{"compound": "unsupported 6-cation-layer ZrO₂ (010) slab cleaved from the centrosymmetric orthorhombic Pbcn phase", "system": "Miller indices referred to a 5.0 × 5.6 × 5.2 Å cell, 2 H₂O adsorbed per 26 Å² surface cell on each side", "method": "r2SCAN+rVV10", "remark": "not checked against measurements; the Pbcn crystal isn't quite a minimum; it may have no barrier to the lower form; only metastable", "average bond length d_avg between surface OH and its 2 coordinating cations [Å]": 2.14, "mean Bader charge qB of surface OH species shared by 2 metal centres [e]": -0.70, "mean metal–ligand bond length of surface H₂O species attached to 1 metal centre [Å]": 2.34, "mean Bader charge qB of surface H₂O ligands bound to 1 metal centre [e]": 0.00}